First-principles data

## BaZrPt [P4/nmm]
HSE06 results
C33: 51.72 GPa
C44: 15.10 GPa
νH: 0.308
longitudinal sound velocity vl (polycrystalline): 3.078 km/s
speed of sound (shear waves, polycrystal): 1.621 km/s
θD from elastic constants: 175.6 K